Compound, Case, Method, Remark, Result
the gas-phase ligand exchange TiCl4 + AlI3 → TiCl3I + AlClI2, -, ωB97X-D3(BJ), -, Ti-I bond length in the first product (bond formed by the reaction) 2.50 Å; first-product Mayer bond order for the newly created Ti–I bond 1.30; Ti Hirshfeld charge (first product) 0.36 e
clean (111) facet of Cu2O, "ordered monolayer of the carboxylic acid C3H6O2 (R-COOH → RCOO* + H*, R = ethyl, H* on a surface anion)", optB88-vdW on rev-vdW-DF2 geometries, "this kind of calculation missed its lab check; a non-stoichiometric surface may be more stable; at one density or more, not every molecule is bonded to the surface; at one density or more, protons moved, so the layer isn't quite the equation's product; at one density or more, includes a rearrangement of the surface", "molecular surface concentration (3.23 or 4.84, whichever has the lower energy per molecule) 3.23 molecules/nm²"